Computed values

SrCa2N2 (space group P-3m1, #164) | mBEEF | theoretical smallest direct gap 2.365 eV
ordered Mg0.5Cd0.5S (space group P-4m2, #115), (100) facet, 18.3 Å film | r²SCAN | theoretical smallest direct gap 2.530 eV